DFT results

We ran LAK on r2SCAN geometries on an O vacancy holding one H (charge 0; as H on metal; the missing O was bonded to 2 In, 1 Ga and 1 Zn; nearest metals In at 2.1 Å, Zn at 2.2 Å, In at 2.3 Å, Ga at 3.2 Å and Ga at 3.4 Å) in amorphous InGaZnO4 cooled from the melt at 270 K/ps (remark: not checked against measurements; a learned potential made the glass; it may ionize in a larger cell; this form is never the stable one in HSE06) and found that its standard deviation of the whole ESR pattern from In, Ga and H hyperfine splittings is 724.0 mT, its standard deviation of the whole ESR pattern from In, Ga and H hyperfine splittings (without the nucleus that adds most) is 21.4 mT and its participation ratio of the spin (as a share of a cell of about 170 atoms) is 0.027.